Calculated properties

At the r2SCAN with HSE06 band edges level, Sc5Si3 on Si(001), with segregated Ba (remark: this method failed its lab check) shows an n-type Schottky barrier of 0.11 eV and a p-type Schottky barrier of 1.01 eV.